DFT results

the gas-phase ligand exchange RuOF4 + BCl3 → RuOClF3 + BCl2F by ωB97X-D3(BJ) -> entropy of reaction at 298 K and 1 bar 19.8 J/(mol K), reaction zero-point energy change ΔE_ZPE 1.2 kJ/mol
the gas-phase ligand exchange Cu(dmap)2 + SiH3N(CH3)2 → Cu(N(CH3)2)(dmap) + SiH3OCH(CH2N(CH3)2)(CH3), dmap: 1-dimethylamino-2-propoxide by ωB97X-D3(BJ) -> entropy of reaction at 298 K and 1 bar 36.3 J/(mol K), reaction zero-point energy change ΔE_ZPE -2.3 kJ/mol